Simulation summary

r2SCAN+rVV10 predicts that Ba5P9 [Fdd2] has an average on-site force constant of Ba of 63 N/m and an average on-site force constant of P of 135 N/m.
r2SCAN+U+rVV10 predicts that SnMoO2 [P2/c] has an average on-site force constant of Sn of 79 N/m, an average on-site force constant of Mo of 339 N/m and an average on-site force constant of O of 175 N/m.